First-principles data

DFT-r2SCAN run on edgarbaileyite (Hg6O7Si2) finished: volumetric mass density = 8.90 g/cm3, signed distance to the hull of all other phases (positive above) = -37 meV atom⁻¹, cohesive energy E_c = 3.54 eV/atom [expt.: density 9.4 g/cm³ (edgarbaileyite, directly measured)]
DFT-r2SCAN run on N3UV (No. 62) finished: G-modulus = 120 GPa, modulus of elasticity = 310 GPa
the Bethe-Salpeter equation (on r2SCAN's bands) run on LiO3P (No. 15), gap: HSE06 finished: S_1 exciton binding energy (BSE) = 1.267 eV, energy of the first bright exciton relative to the lowest singlet exciton = 18 meV, total oscillator strength density of the lowest-lying bright exciton = 0.20 per nm³, lowest bright exciton oscillator strength for optimally polarised light = 0.6 per nm³, ΔE_ST = 277.6 meV
r2SCAN+rVV10 run on plumboselite (O5Pb3Se) finished: ΔE_f = -1.23 eV/atom